{"compound": "ligand-exchange pathway from TaF5 + BBr3 to TaBrF4 + BBr2F in the gas phase", "method": "ωB97M-V//ωB97X-D3(BJ)", "remark": "not checked against measurements", "reaction enthalpy ΔH_r (298 K) [kJ/mol]": -35.6, "Gibbs free energy change for the reaction at 100 °C and 1 bar [kJ/mol]": -41.7, "Gibbs free energy change for the reaction at 200 °C and 1 bar [kJ/mol]": -43.1, "Gibbs free energy change for the reaction at 300 °C and 1 bar [kJ/mol]": -44.5, "Gibbs free energy change for the reaction at 400 °C and 1 bar [kJ/mol]": -45.9}
{"compound": "MgZn7Se8", "space_group": "F-43m, #216", "system": "Sr at the Mg position, an ordered alloy", "method": "DD-RSH-CAM", "remark": "a charge may not be stable", "(0/+2) charge transition level above the VBM [eV]": 0.23, "(0/+2) charge transition level below the CBM [eV]": 2.97}
{"compound": "amorphous gallium zinc oxide with an atomic Ga:Zn ratio of 5:1", "system": "Ga atom (with a share of the trapped electrons; neighbours O at 1.86, 1.87 and 1.94 Å; nearest metal Ga at 2.41 Å; 3.94 Å from the defect) at interstitial H (charge -1; as a hydroxyl; nearest metals Ga at 2.4 Å, Ga at 2.5 Å, Ga at 2.6 Å, Ga at 3.1 Å and Ga at 3.2 Å)", "method": "LAK on r2SCAN geometries", "remark": "such values missed their lab check; a learned potential made the glass; metals trap two of the electrons; includes a lasting rearrangement of the glass", "⁷¹Ga C_Q [MHz]": -19.4, "η_Q": 0.30}
{"compound": "TaN", "space_group": "P-6m2, #187", "system": "brittle cleavage parallel to the (01-12) crystallographic plane, WC-type structure, cut between atomic planes 0.42 Å apart, with N outermost on one side and Ta on the other, reconstructed in a cell of 2.94 × 11.69 Å", "method": "PBEsol on rescaled r2SCAN geometries", "remark": "not checked against measurements", "relaxed work of separation W_sep for the lowest-energy structure found with r2SCAN (both surfaces combined) [J/m2]": 6.72}